NiPd2Fe [No. 123]; MVS; net magnetic moment μ: 1.2 μB/atom
CdMnSe2 [No. 8]; PBEsol; largest local spin magnetic moment μ_spin: 4.039 μ_B
MnPt4Co5 [No. 83]; SevenNet-0 (machine-learned potential); lowest zone-center optical phonon frequency (negative if imaginary): 53.46 cm-1
TaVW6 [No. 65]; HSE06; formation energy: -0.1 eV atom⁻¹
C12H12CrO6 [No. 146], P = 0.5 GPa; r²SCAN+D3(BJ) (remark: without LO-TO splitting); highest-frequency Γ mode without LO–TO splitting: 3329 cm-1
MgZnPbTiO6 [No. 146]; r2SCAN (remark: doubtful); orientationally averaged effective hole mass (harmonic average): 1.898 m₀
BaCa2Zn2CdSn [No. 160]; PBEsol; density of states within about 0.2 eV of the Fermi energy: 0.667 states/eV per atom; G_Hill: 17.94 GPa; E_VRH: 45.37 GPa; elastic stiffness c11: 69.68 GPa; elastic stiffness c12: 23.74 GPa; elastic stiffness c13: 21.81 GPa
TiMo3W2PtIr [Pm]; PET-OMat-S (machine-learned potential); K0: 250 GPa
Pb3SnSe2Te2 [No. 99]; PBEsol; orientationally averaged effective hole mass (harmonic average): 0.146 m₀
Te2Se [No. 160], under biaxial strain of -1.2% in the (0001) plane; GW (G0W0 from r²SCAN); calculated band gap: 0.8 eV
C16H48Ge4Ga2P2 [P-1]; SOGGA (remark: doubtful: it includes the strain energy of another functional's geometry); formation energy: -0.2 eV atom⁻¹
Mg2CuHg3O6 [C2/m]; PBEsol; density ρ: 8.560 g cm⁻³; average nearest-neighbour interatomic distance: 2.011 angstrom; lattice parameter a: 5.492 angstrom; unit cell dimension b: 9.511 angstrom; lattice parameter c: 6.321 angstrom; interaxial angle β in the conventional cell: 107.9 deg
CS2 [No. 136], P = 3 GPa; PET-MAD-S 1.6+D3(BJ) (machine-learned potential); volume per atom: 20 Å³ per atom
SiGe7 [No. 115], P = 6 GPa; PBEsol (remark: doubtful: the gap is so narrow that the bands may be inverted); electron effective mass: 0.25 m₀
Al5NPAs3 [No. 160], P = 6 GPa; optPBE-vdW; calculated band gap: 0.0 eV
Pb2BeSnTe4 [No. 10]; r2SCAN; density ρ: 7.199 g cm⁻³; average nearest-neighbour interatomic distance: 2.941 angstrom; lattice parameter a: 7.513 angstrom; unit cell dimension b: 4.430 angstrom; lattice parameter c: 7.691 angstrom; interaxial angle β in the conventional cell: 108.5 deg